hexagonal ScZrSe₃ in P6̄c2 | SCAN | theoretical band gap E_g: 0.00 eV
ZrNbMoN3 in P-3m1 | SG4 | DOS within ~0.4 eV of E_F: 0.408 states/eV per atom
Ca2Ga5Al3 in P-4m2, neutral Ca vacancy, 30-atom cell | r2SCAN | DOS within ~0.4 eV of E_F: 0.246 states/eV per atom
tetragonal Sc₄SbTe₃ in I4/mmm, Va_{Te}× (site 1 of 2), 32-atom supercell, referenced to the pure elements | r2SCAN (remark: doubtful: it includes the strain energy of another functional's geometry) | formation enthalpy: 3.58 eV
tetragonal Fr₄OCl₂(100) slab in I4/mmm, 14.5 Å slab | HISS (remark: doubtful: it includes the strain energy of another functional's geometry) | surface energy γ: 0.08 J m-2
HfTi2Fe3IrRh2Ga3 in Cm | OFR2 (remark: doubtful: it includes the strain energy of another functional's geometry) | formation enthalpy: -0.64 eV/atom
monoclinic ordered In₀.₆Al₀.₂Ga₀.₂Sb₀.₂As₀.₈ in Cm | HSE06 (remark: doubtful: it includes the strain energy of another functional's geometry) | energy of mixing ΔE_mix (reference states: In₃Ga₂SbAs₄ and In₃Al₂SbAs₄, both in space group Cm): -2.868 meV per atom
monoclinic TaTiCo₄Al₁₀ in C2/m | r²SCAN+rVV10 (remark: doubtful: the cell and its end members may not have kept one structure) | energy of mixing ΔE_mix (reference states: TiCo₂Al₅ and TaCo₂Al₅, both in space group P2/m): -0.200 meV per atom
monoclinic SnInS₂Br in P2₁/m, isolated sheet, thickness of 2 layers | SCAN | ionization potential: 6.42 eV
triclinic Sn₃Ge₉Si₂ in P1, Si_{Sn}× (site 1 of 3), 28-atom supercell | HSE06 | theoretical widest gap in the density of states around E_F: 0.413 eV | theoretical energy of the lowest unoccupied state relative to the highest occupied state: 0.413 eV
tetragonal Mg₂NiIn₈ in P4/mmm, Bᵢ×, 33-atom supercell | HSE06 | DOS within ~0.4 eV of E_F: 0.357 states/eV per atom
monoclinic NiCu₂Sn₄(001) slab in C2/m, 10.3 Å slab | LDA | WF: 4.37 eV
tetragonal RhNiP(100) slab in P4/nmm, 8.7 Å slab | BEEF-vdW | DOS within ~0.2 eV of E_F: 0.483 states/eV per atom
rhombohedral La₂RhSe in R3̄m, Cl_{Se}, 1 in every 7 substituted | r2SCAN | energy of substitution: -0.01 eV
tetragonal Ti₂MoPd in P4/mmm, substitutional vanadium impurity at the Mo site, 1 in every 8 substituted | r2SCAN | DOS within ~0.4 eV of E_F: 0.737 states/eV per atom
rhombohedral Ti₃MoC₄(112̄0) slab in R3̄m, 7.6 Å slab | rev-vdW-DF2 | DOS within ~0.2 eV of E_F: 0.389 states/eV per atom
rhombohedral NiAuCu₂Zn₄ in R3̄m, Au_{Ni}×, 32-atom supercell, referenced to the pure elements | SevenNet-0 (machine-learned potential) | formation enthalpy: 0.21 eV
tetragonal Mn₄Co₃Ni in P4/mmm | PBEsol | transverse sound velocity v_t of the polycrystalline aggregate: 3.513 km s⁻¹ | θ_D^el: 519.6 K
triclinic ordered In₀.₂₅Al₀.₇₅Sb₀.₂₅As₀.₇₅ in P1 | r²SCANh (remark: doubtful: it includes the strain energy of another functional's geometry) | energy of mixing ΔE_mix (reference states: InAl₃Sb₄ and InAl₃As₄, both in space group Cm): 24.13 meV per atom
orthorhombic BaCoSi₂(100) slab in Pmmn, 9.7 Å slab | PBEsol | WF: 3.16 eV
LaAuS2 in Pmma, neutral Au vacancy, 32-atom cell | r2SCAN | average outward displacement of the defect's nearest neighbors: -0.240 Å | displacement d_max of the most displaced host atom: 0.266 Å
RuPt6Pd in P4/mmm, neutral Pt vacancy (next to 8 Pt and 4 Ru), 32-atom cell | HSE06 | DOS within ~0.4 eV of E_F: 0.895 states/eV per atom
hexagonal CaAg₆Ga₄ in P6̄m2, Zn_{Ga} (10-fold site), 25% Zn substitution | PBEsol | DOS within ~0.4 eV of E_F: 0.356 states/eV per atom
hexagonal DyCd₂(112̄0) slab in P6/mmm, 4.9 Å slab | BEEF-vdW | net spin moment: 1.60 μ_B/atom
monoclinic AlCu(010) slab in P2₁/m, 10.0 Å slab | HSE12 | theoretical band gap E_g: 0.00 eV; vs lab value: bulk AlCu (body-centered orthorhombic): band gap = 0 eV (metallic, no gap)
orthorhombic Fe₁₃Ga₃ in Amm2 | PBEsol+DMFT | highest long-lived on-site d-electron moment in the paramagnetic (PM) phase: 2.291 Bohr magnetons | max. d-shell μ_inst: 2.590 Bohr magnetons
Pt9Pd2Zn in P4/mmm, neutral Zn vacancy, 48-atom cell | r2SCAN | DOS within ~0.4 eV of E_F: 1.183 states/eV per atom
tetragonal Ba₂ScPd₄Sb₃ in P4̄m2, Va_{Ba}×, 30-atom supercell, referenced to the pure elements | MACE-MPA-0 (machine-learned potential) | formation enthalpy: 2.93 eV
FeSi-type RuSi in P213, Nb substituting for Ru, 1 in 16 | HSE06 | theoretical energy of the lowest unoccupied state relative to the highest occupied state: 0.000 eV
In2NSb in Pmc21 | r2SCAN | θ_D^el: 232.7 K
monoclinic Ni₈Ga₂Sb in C2/m | PBEsol | compression modulus: 193 GPa
rhombohedral In₇P₅Sb₂ in R3m, Va_{P}× (site 5 of 5), 42-atom supercell, referenced to the pure elements | r2SCAN | formation enthalpy: 2.28 eV